Computed values

crystal & space group & case & theory & remark & result \\
\hline
TiSi & Pnma & Bi migration by the vacancy mechanism, on Si's site, paired with a vacancy of Si, axes b < c < a & r2SCAN & - & Bader charge on Bi at the saddle point -1.03 e; transition-state bismuth magnetic moment 0.01 Bohr magnetons; transition-state relaxation volume 20.1 Å3; shortest Bi–Si separation in the transition-state geometry 2.58 Å; shortest Bi–Ti separation in the transition-state geometry 2.74 Å \\
Bi substituted at the Ta position in non-crystalline Ta$_{75}$Si$_{25}$ & - & site-averaged & r2SCAN & a learned potential made the glass & Bi Bader charge -0.57 e; V$_{Bader}$(Bi) 22.3 Å3; magnetic moment on Bi 0 Bohr magnetons; shortest interatomic distance from Bi 2.67 Å \\
Bi2O2Se & I4/mmm & anti-ThCr2Si2-type structure & r2SCAN & - & net Bader charge of Bi on the site with 4 O nearest neighbors 1.76 e; net Bader charge of O on the site with 4 Bi and 4 O nearest neighbors -1.24 e; Bader charge of Se (on the site beside 8 Bi and 8 O and 4 Se) -1.05 e \\
hexagonal Re & P6$_3$/mmc, #194 & substitutional bismuth & r2SCAN & - & net Bader charge of bismuth 0.12 e; magnetic moment on the Bi atom 0 Bohr magnetons; relaxation volume 7.4 Å3; d$_{min}$(Bi-Re) 2.82 Å \\